At the DFT (r2SCAN) level, Zr2Au3Al (space group Fmmm) shows a resistivity times mean free path along worst axis of 32.5 ×10⁻¹⁶ Ω m².

According to r2SCAN+rVV10, Na3Pa2NpSe6 (space group C2/m) has a resistivity times mean free path along worst axis of 377 ×10⁻¹⁶ Ω m² and a spin polarisation of current of 100 %.

At the DFT (r2SCAN) level, Mg₃PtIn (space group Pmmn) shows a resistivity times mean free path along worst axis of 14.2 ×10⁻¹⁶ Ω m².

At the DFT (r2SCAN) level, BaCaPd2Zn2 (space group P-3m1) shows a resistivity times mean free path along worst axis of 64.6 ×10⁻¹⁶ Ω m².